Calculated properties

Mg<sub>2</sub>HfSnO<sub>6</sub> (magnesium hafnium tin oxide) (space group #146)
functional: r²SCAN+U+rVV10
ΔH<sub>f</sub>: -2.96 eV/atom

Ca4SnO5 (space group P2/m)
functional: r2SCAN
ΔH<sub>f</sub>: -2.81 eV/atom